First-principles data

- pristine RuAl (110) facet, O atom (in C6H15O3Si; bonded to C and Si, and to Al of the surface) of reacted Si(OEt)4 (split into C6H15O3Si (on Al and Ru) and C2H5O (on Al and Ru)), adsorbed at a surface density of 1.00 × 10¹⁴ per cm²: PBEsol ΔSCF on r²SCAN+rVV10 geometries (remark: not checked against measurements; other products may be lower) core-level O 1s binding-energy shift (relative to O bonded to C and Si in gaseous Si(OEt)4, after adding the adsorbate-free surface's work function) -0.43 eV
- amorphous Si3N4 with 4.3 NH2 and 4.3 NH per nm², reaction [C5H9O2]* + HfCp(NMe2)3 → NMe2* + [C5H9O2]Hf(C5H5)(NMe2)2 (HfCp(NMe2)3 = (cyclopentadienyl)tris(dimethylamido)hafnium) at a full inhibitor layer of pivalic acid (bound by tBuCOOH + NH2* → C5H9O2* + NH3; 3.4 per nm²), less one molecule per cell,, 1.16 nm² cell, gas at 10 Pa: transition-state theory on HSE06-D3(BJ)//r²SCAN+rVV10 (remark: not checked against measurements; from a constrained structure, not a true saddle; its edge-sharing tetrahedra may be unusually reactive; one patch of a glass that a learned potential made; the slab has a lower form; with estimated vibrations) log10 of the surface reaction rate constant relative to the adsorbed state, k in s⁻¹, T = 250 °C -33.9
- H₂O/Pt(111) adsorption system: r²SCAN+rVV10//rev-vdW-DF2 (remark: the same calculation in rev-vdW-DF2 missed its lab check) adsorption energy E_ads (negative = bound) -0.54 eV
- oxygen interstitial (O_i) in amorphous In-Ga oxide with In:Ga = 1:2, site forming a peroxide in charge state 0, one O bonded to Ga (1.95 Å) and In (2.20 Å), the other to Ga (2.02 Å) and In (2.17 Å): HSE06 (relaxed in HSE06) (remark: a learned potential made the glass; not checked against measurements, and a related check on crystals missed; one site in one model) (0/-) defect level below the bottom of the conduction band 0.74 eV, (-/2-) defect level below the bottom of the conduction band 1.38 eV, (0/2-) defect level above the top of the valence band 1.88 eV, (0/-) defect level above the top of the valence band 2.20 eV, (-/2-) defect level above the top of the valence band 1.55 eV
- loss of SH from Hf(SH)₂ to give Hf(SH) in the gas phase: PBE0-D3(BJ)//ωB97X-D3(BJ) (remark: not checked against measurements) BDE(0 K) 4.09 eV
- the reaction 2 MoOCl4(g) + 7/2 SiH4(g) → MoSi2(s) + MoO2Cl2(g) + 3/2 SiCl4(g) + 7 H2(g): optB88-vdW//rev-vdW-DF2 (remark: this method missed its lab check, putting depositions too far uphill) E_elec(products) − E_elec(reactants) -4.80 eV, Gibbs free energy of reaction at 200 °C and 1 bar partial pressure of each gas -6.88 eV, Gibbs free energy of reaction at 300 °C and 1 bar partial pressure of each gas -7.27 eV, Gibbs free energy of reaction at 400 °C and 1 bar partial pressure of each gas -7.67 eV
- Cu substituting for Al at the coincidence interface of Al-terminated θ-CuAl2(001) with O-terminated α-quartz SiO2(0001), 1.08 nm² per antisite atom, 3:5 surface unit cells, rotation angle 15°, misfit strains of 3.5% and -0.4% taken up by SiO₂: r²SCAN (remark: not checked against measurements; an idealized interface, with no sites tried inside the SiO2; the partner has distorted; a lower structure may exist) energy of the solute at its most stable segregation site minus that on a substitutional site in bulk CuAl₂ -0.47 eV
- HCOOH adsorbed on θ-TaN(0001), with a full layer of NH in the places of the next N, coverage 1.12 per nm², intact: r²SCAN+rVV10 (remark: not checked against measurements; an idealized termination) adsorption energy (negative if bound) -0.54 eV
- bare Rh(111) slab, O atom (in C8H10O2Ru; bonded to C; one of 2 alike) of the adsorbed product of the step Ru(dmbd)(CO)3 → Ru(dmbd)(CO)2* + CO* (dmbd = 2,3-dimethylbutadiene), adsorbed at a surface density of 1.01 × 10¹⁴ per cm²: r²SCAN ΔSCF on r²SCAN+rVV10 geometries (remark: not checked against measurements; the product may have lower forms) vacuum-referenced O 1s BE shift (WF of the adsorbate-free surface added) from O bound to C in Ru(DMBD)(CO)₃ vapor -3.09 eV, initial-state part of the O 1s shift (relative to O bonded to C in gaseous Ru(dmbd)(CO)3, after adding the adsorbate-free surface's work function) -0.52 eV, final-state (screening) part of the O 1s shift (relative to O bonded to C in gaseous Ru(dmbd)(CO)3, after adding the adsorbate-free surface's work function) -2.57 eV
- the product complex of the gas-phase reaction Hf(CH3O)3Cp + C6H5OH → Hf(OC6H5)(CH3O)2Cp + CH3OH, singlet; second reactant: a molecular model of a phenolic hydroxyl; surface modeled: an oxidised carbon mask, or a resist: ωB97X-D3(BJ) ΔS(298 K, 1 bar) relative to separated reactants -214.8 J/(mol K), net charge of the first reactant fragment from Hirshfeld population analysis 0.13 e
- rearranged form of amorphous SiO2 with F, one impact of a neutral 35 eV Ar atom, incident along the normal, on a line that passes 0.56 Å from F 1.4 Å below the top and 0.92 Å from Si 2.3 Å below the top, slab at 0 K, depths below the host's highest atom, negative above it: r²SCAN molecular dynamics (remark: one trajectory, not a mean; a learned potential made the glass) projectile depth d(t = 37.8 fs) 1.23 Å, projectile depth d(t = 53.8 fs) 1.42 Å, projectile depth d(t = 122.9 fs) 1.06 Å, projectile depth d(t = 211.4 fs) 0.23 Å, projectile depth d(t = 327.9 fs) -0.90 Å, projectile depth d(t = 453.9 fs) -2.42 Å
- the L12 Al3Sc(111) / 8.1 H atoms per nm² / L12 Al3Sc(111) junction, listed from the bottom up, close-packed rows parallel, the two leads aligned: PBEsol + Landauer transport (remark: the same calculation in r2SCAN missed its lab check on sharp joins of pure metals; an idealized interface; a lower structure may exist) ASR (area-specific resistance) 0.759 fΩ m², electron reflection coefficient R (mean) 29.1 %, conductance per area from the Landauer formula 0.3836 ×10¹⁵ S/m²
- Sc-doped polar orthorhombic HfO₂ (Pca2₁) with Sc on 12.5% of cation sites and charge-compensating vacancies on 3.12% of O sites, (111)-oriented film at +2% biaxial strain, single Hf₂₈Sc₄O₆₂ special quasirandom structure: r²SCAN+rVV10 Z*(Sc), mean 3.92 e, Z*(Hf), mean 5.13 e, Z*(O), mean -2.57 e
- amorphous InGaZnO_x (In/Ga/Zn molar ratio 1/3/2), O atom (of a hydroxyl; neighbours Ga at 1.84 Å (which has 4 O), Zn at 2.15 Å (4 O), In at 2.64 Å (5 O); H at 0.994 Å; 0.99 Å from the defect) at interstitial H (charge -1; as a hydroxyl; nearest metals Ga at 2.3 Å, Zn at 2.6 Å, Ga at 2.7 Å, Zn at 2.9 Å and Zn at 3.3 Å): LAK ΔSCF on r²SCAN geometries (remark: a learned potential made the glass; metals trap two of the electrons, and in HSE06 such forms are almost never as stable as charge +1; without the cell's charged background, about 0.2 eV higher per unit of positive charge) O 1s BE shift vs. mean O BE of the defect-free film 0.49 eV
- a free-standing (111) film of 5 cation layers cut from monoclinic (P21/c) HfO2, with 4 × (O added as a peroxide) on each face per 49 Å² cell: r²SCAN+rVV10 (remark: not checked against measurements) mean effective coordination number CN_eff for cation plane 1 from the top surface and its counterpart from the bottom surface 7.1, mean effective coordination number CN_eff for cation plane 2 from the top surface and its counterpart from the bottom surface 6.7, mean effective coordination number CN_eff for cation plane 3 from the top surface and its counterpart from the bottom surface 6.7
- bare Cu(111), reaction HfCp2Me2 → HfC11H13* + CH3* (HfCp2Me2 = bis(cyclopentadienyl)dimethylhafnium), 0.88 nm² cell, gas at 10 Pa: transition-state theory on optB88-vdW//r²SCAN+rVV10 (remark: r2SCAN+rVV10 missed its lab check on sticking probabilities; crowded by its periodic images; from a constrained structure, not a true saddle; the product can fall back, so it assumes a further step that takes 1 s; with estimated vibrations) log10 of net reaction events per site per second at 150 °C, disregarding competing reactions -7.9, log10 of net reaction events per site per second at 250 °C, disregarding competing reactions -9.1, log10 of net reaction events per site per second at 350 °C, disregarding competing reactions -9.9, log10 of net reaction events per site per second at 450 °C, disregarding competing reactions -10.5